## Au2In3Sb (space group R3m, No. 160)
PBE+D3(BJ) results
density of states N(E) averaged over approximately EF ± 0.2 eV: 0.373 states/eV per atom

## AgSn3 (space group P-6m2, No. 187)
LDA results
density of states N(E) averaged over approximately EF ± 0.2 eV: 0.442 states/eV per atom
⟨vF⟩: 10.10 10⁵ m/s

## GaB2N2As (space group P3m1)
PBEsol results
density of states N(E) averaged over approximately EF ± 0.2 eV: 0.052 states/eV per atom

## Li2InPb (space group Fm-3m, No. 225), +3% biaxial strain in the (001) plane, other dimensions held
PBEsol results
remark: doubtful: the k-mesh, or the interpolation on it, may be too coarse
density of states N(E) averaged over approximately EF ± 0.2 eV: 0.381 states/eV per atom
⟨vF⟩: 10.67 10⁵ m/s

## IrPtSi2 (space group Pmc21), +5.4% shear strain between [010] and [100]
LDA results
density of states N(E) averaged over approximately EF ± 0.2 eV: 0.155 states/eV per atom

## MgMo4Al (space group C2/m, No. 12)
PBE results
density of states N(E) averaged over approximately EF ± 0.2 eV: 0.784 states/eV per atom

## IrCuAl4 (space group P4/mmm, No. 123)
LAK results
density of states N(E) averaged over approximately EF ± 0.2 eV: 0.352 states/eV per atom

## SnGe7Si2 (space group R3m, No. 160), +0.75% biaxial strain in the (0001) plane
PBE results
remark: doubtful
density of states N(E) averaged over approximately EF ± 0.2 eV: 0.040 states/eV per atom